Simulation summary

rev-vdW-DF2 gives SiF3CH3(a) → CH3(a) + SiF3(a), NiSi(111), Ni/Si termination (remark: this method missed its lab check) a reaction barrier measured from the adsorbed reactant of 1.57 eV and a transition-state energy relative to the gas-phase reactant of 1.26 eV.